Calculated properties

crystal; symmetry; system; functional; remark; result
β-carborundum; -; Be_Si, ground-state configuration in each charge state; HSE06; not checked against measurements; "change in defect formation energy at -1.5% volumetric strain under hydrostatic deformation, charge state -1, Fermi level at the VBM -2 meV; change in defect formation energy at +1.5% volumetric strain under hydrostatic deformation, charge state -1, Fermi level at the VBM -6 meV; change in defect formation energy at -2% biaxial strain in the (001) plane, most favorable orientation, charge state -1, Fermi level at the VBM -129 meV; change in defect formation energy at +2% biaxial strain in the (001) plane, most favorable orientation, charge state -1, Fermi level at the VBM -190 meV; E_form(ε = -1%) − E_form(ε = 0), uniaxial σ ∥ [110], q = -1, EF = EV, lowest-energy orientation -83 meV; E_form(ε = +1%) − E_form(ε = 0), uniaxial σ ∥ [110], q = -1, EF = EV, lowest-energy orientation -48 meV"
α-Al2O3; R-3c; Ag on Al's site, in its lowest form at each charge; HSE06; "the supercell may bias an open shell's anisotropy; not checked against measurements"; "formation energy change ΔE_form of the defect in charge state 0 for a -1.5% hydrostatic change in cell volume 223 meV; formation energy change ΔE_form of the defect in charge state 0 for a +1.5% hydrostatic change in cell volume -216 meV; formation energy at -2% (001) biaxial strain relative to the unstrained crystal, q = 0 485 meV; formation energy at +2% (001) biaxial strain relative to the unstrained crystal, q = 0 -480 meV; ΔE_form (-1% strain, uniaxial stress ∥ [100], q = 0, most stable orientation) 85 meV; ΔE_form (+1% strain, uniaxial stress ∥ [100], q = 0, most stable orientation) -84 meV"
zinc-blende GaAs; F-43m; Ti on Ga's site, in its lowest form at each charge; HSE06; -; "change in defect formation energy at -1.5% volumetric strain under hydrostatic deformation, charge state +1, Fermi level at the VBM 36 meV; change in defect formation energy at +1.5% volumetric strain under hydrostatic deformation, charge state +1, Fermi level at the VBM -34 meV; change in defect formation energy at -2% biaxial strain in the (001) plane, most favorable orientation, charge state +1, Fermi level at the VBM 119 meV; change in defect formation energy at +2% biaxial strain in the (001) plane, most favorable orientation, charge state +1, Fermi level at the VBM 74 meV; E_form(ε = -1%) − E_form(ε = 0), uniaxial σ ∥ [110], q = +1, EF = EV, lowest-energy orientation 70 meV; E_form(ε = +1%) − E_form(ε = 0), uniaxial σ ∥ [110], q = +1, EF = EV, lowest-energy orientation 18 meV"
monoclinic InGaZnO4 (indium gallium zinc oxide); P2/m, #10; Hf_In-v_In, cation-ordered supercell, global-minimum configuration found per charge state; HSE06; "the supercell may bias an open shell's anisotropy; not checked against measurements"; "change in defect formation energy at -1.5% volumetric strain under hydrostatic deformation, charge state -1, Fermi level at the VBM 9 meV; change in defect formation energy at +1.5% volumetric strain under hydrostatic deformation, charge state -1, Fermi level at the VBM -20 meV; change in defect formation energy at -2% biaxial strain in the (001) plane for charge state -1, with the Fermi level at the VBM -129 meV; change in defect formation energy at +2% biaxial strain in the (001) plane for charge state -1, with the Fermi level at the VBM 8 meV; formation energy relative to the unstrained crystal at -1% strain under [100] uniaxial stress, charge -1, Fermi energy at the valence band edge -28 meV; formation energy relative to the unstrained crystal at +1% strain under [100] uniaxial stress, charge -1, Fermi energy at the valence band edge 18 meV"